Simulation summary

near-interface O vacancy with added SH, for a-HfO2 on a-In2O3, 0.6 Å into the amorphous In2O3 from interface 1 / TASK (remark: one site in one model; shallow levels aren't counted; the passivant doesn't stay bonded at the defect; includes a wider rearrangement of the stack) / stable charge with the Fermi level at the VBM of amorphous In2O3: 3 e / stable charge with the Fermi level at the CBM of amorphous In2O3: 1 e